Calculated properties

With r2SCAN+rVV10, we obtain for GeH4 adsorbed on Si(100)-(2×1):H with one H per dimer atom (1.18 nm² cell) a dipole moment change per cell upon adsorption (positive end outward = positive) of 0.01 e Å, a ZPVE contribution to the adsorption energy of 0.03 eV and an adsorption entropy ΔS<sub>ads</sub> at 250 °C and 1 bar, harmonic approximation of -113 J/(mol K).
Calculations on H2 adsorbed on amorphous HfO<sub>2</sub> with 6.7 OH groups per square nanometer and surface-bound MoF<sub>5</sub> and F from MoF<sub>6</sub> dissociation (one surface oxygen atom abstracted by the molybdenum atom in the relaxed product) (1.19 nm² cell) with r2SCAN+rVV10 (remark: one patch of a glass that a learned potential made; the precursor's own reaction is doubtful) yield a dipole moment change per cell upon adsorption (positive end outward = positive) of -0.01 e Å, a ZPVE contribution to the adsorption energy of 0.06 eV and an adsorption entropy ΔS<sub>ads</sub> at 250 °C and 1 bar, harmonic approximation of -75 J/(mol K).
With r2SCAN+rVV10, we obtain for tetraisopropoxohafnium adsorbed on clean Cu(111) (1.48 nm² cell) a dipole moment change per cell upon adsorption (positive end outward = positive) of 1.06 e Å, an adsorbate-induced work function shift of -1.30 eV, a ZPVE contribution to the adsorption energy of -0.04 eV and an adsorption entropy ΔS<sub>ads</sub> at 250 °C and 1 bar, harmonic approximation of -228 J/(mol K).
Calculations on Mo(CO)6 adsorbed on amorphous Si<sub>3</sub>N<sub>4</sub> functionalized with fluorine at 4.3 atoms/nm² and NH at 4.3 groups/nm² (1.16 nm² cell) with r2SCAN+rVV10 (remark: one patch of a glass that a learned potential made; the slab has a lower form) yield a dipole moment change per cell upon adsorption (positive end outward = positive) of 0.04 e Å, a ZPVE contribution to the adsorption energy of 0.02 eV and an adsorption entropy ΔS<sub>ads</sub> at 250 °C and 1 bar, harmonic approximation of -170 J/(mol K).
With r2SCAN+rVV10, we obtain for (dimethylamino)trimethylsilane adsorbed on NH-terminated TiN(111) (a full NH monolayer on the sites of the next N layer) (0.93 nm² cell) a dipole moment change per cell upon adsorption (positive end outward = positive) of 0.06 e Å, an adsorbate-induced work function shift of -0.13 eV, a ZPVE contribution to the adsorption energy of 0.04 eV and an adsorption entropy ΔS<sub>ads</sub> at 250 °C and 1 bar, harmonic approximation of -181 J/(mol K).
With r2SCAN+rVV10, we obtain for butanethiol adsorbed on (101) surface of α-cristobalite SiO<sub>2</sub> at a coverage of 4.9 OCH<sub>3</sub> nm⁻² (1.63 nm² cell) a dipole moment change per cell upon adsorption (positive end outward = positive) of -0.19 e Å, a ZPVE contribution to the adsorption energy of 0.03 eV and an adsorption entropy ΔS<sub>ads</sub> at 250 °C and 1 bar, harmonic approximation of -170 J/(mol K).
With r2SCAN+rVV10, we obtain for tetrakis(tert-butoxo)hafnium adsorbed on bare W(110) (1.48 nm² cell) a dipole moment change per cell upon adsorption (positive end outward = positive) of 1.50 e Å, an adsorbate-induced work function shift of -1.82 eV, a ZPVE contribution to the adsorption energy of -0.06 eV and an adsorption entropy ΔS<sub>ads</sub> at 250 °C and 1 bar, harmonic approximation of -316 J/(mol K).
With r2SCAN+rVV10, we obtain for TiBr4 adsorbed on bare Ru(0001) (1.01 nm² cell) (remark: the adsorbed molecule has a nearly broken bond) a dipole moment change per cell upon adsorption (positive end outward = positive) of 0.32 e Å, an adsorbate-induced work function shift of -0.63 eV, a ZPVE contribution to the adsorption energy of 0.00 eV and an adsorption entropy ΔS<sub>ads</sub> at 250 °C and 1 bar, harmonic approximation of -179 J/(mol K).
Calculations on MoOCl4 adsorbed on amorphous WO3 with 4.1 OH per nm² (a model of tungsten's native oxide) (1.46 nm² cell) with r2SCAN+rVV10 (remark: one patch of a glass that a learned potential made) yield a dipole moment change per cell upon adsorption (positive end outward = positive) of -0.14 e Å, a ZPVE contribution to the adsorption energy of 0.02 eV and an adsorption entropy ΔS<sub>ads</sub> at 250 °C and 1 bar, harmonic approximation of -175 J/(mol K).
Calculations on pinacolborane adsorbed on amorphous Al2O3 with 7.2 OH per nm² (1.11 nm² cell) with r2SCAN+rVV10 (remark: includes a surface proton's move; one patch of a glass that a learned potential made; the slab has a lower form) yield a dipole moment change per cell upon adsorption (positive end outward = positive) of 0.28 e Å, a ZPVE contribution to the adsorption energy of 0.05 eV and an adsorption entropy ΔS<sub>ads</sub> at 250 °C and 1 bar, harmonic approximation of -199 J/(mol K).
With r2SCAN+rVV10, we obtain for H2O adsorbed on a full inhibitor layer of 3-hexyne (bound by hexyne → C6H9* + ½ H2; 3.3 per nm²) on bare Mo(110) (1.54 nm² cell) a dipole moment change per cell upon adsorption (positive end outward = positive) of -0.02 e Å, an adsorbate-induced work function shift of 0.02 eV, a ZPVE contribution to the adsorption energy of 0.09 eV and an adsorption entropy ΔS<sub>ads</sub> at 250 °C and 1 bar, harmonic approximation of -158 J/(mol K).